Calculated properties

When cubic potassium manganese chloride is calculated with r²SCAN+U, the mean Bader charge (K) is 0.90 e, the mean Bader charge (Mn) is 1.47 e and the mean Bader charge (Cl) is -0.79 e.
When Tl2ZrBr4Cl2 (space group C2/m, #12) is calculated with r²SCAN+rVV10, the electrons per atom (filled shells, Tl 6s) is 2.0, the band centre from the valence band top (filled shells, Tl 6s) is -3.10 eV, the electrons per atom (filled shells, Tl 6p) is 0.7, the electrons per atom (filled shells, Zr 4d) is 2.5, the electrons per atom (filled shells, Br 4p) is 5.3 and the band centre from the valence band top (filled shells, Br 4p) is -1.35 eV.
We ran DFT-r2SCAN on SrRhSb (space group Pnma, #62) and found that its states at the Fermi level is 0.60 per eV per atom.
When Ti5Ru4Zn (space group P4/mmm, #123) is calculated with DFT-r2SCAN, the resistivity times mean free path along worst axis is 44.3 ×10⁻¹⁶ Ω m².